According to r²SCAN+rVV10//rev-vdW-DF2, the reaction Ir(C2H4)2(Cp)* → Ir(C2H4)2* + (Cp)* on Ir(111) precovered with 5.0 O per nm² (A = 1.61 nm²) (remark: the same calculation in rev-vdW-DF2 missed its lab check on clean surfaces' barriers; the saddle is mainly another motion than the bond's breaking) has an activation barrier from the adsorbed reactant of 0.99 eV.
At the optB88-vdW//rev-vdW-DF2 level, CHCCH(O)CHCCH(a) → CHCCHCH(O)CC(a) + H(a) on the Rh(100) facet (remark: the same calculation in rev-vdW-DF2 missed its lab check) shows an activation barrier from the adsorbed reactant of 0.98 eV.
According to r²SCAN+rVV10//rev-vdW-DF2, the reaction Ru(CH3)Cp(CO)2* → Ru(cyclo[CCHCHCHCH])(CH3)(CO)2* + H* on Ru(0001) precovered with 10.1 H per nm² (A = 1.59 nm²) (remark: the same calculation in rev-vdW-DF2 missed its lab check on clean surfaces' barriers; the search may have missed a lower arrangement of the layer) has an activation barrier from the adsorbed reactant of 0.44 eV, an energy of the transition state relative to the gas-phase reactant of -2.53 eV and an energy of the transition state less that on the clean surface, both relative to the gas of 0.62 eV.
According to rev-vdW-DF2, MoI4* → MoI3* + I* on Mo(110) precovered with 10.7 NH/nm² (A = 1.12 nm²) (remark: this method missed its lab check on clean surfaces' barriers; the layer rearranges into a higher form than its reference, and a lower one may exist; the barrier may be far too high, as the path may not begin at the reactant's lowest pose) has an activation barrier from the adsorbed reactant of 0.48 eV.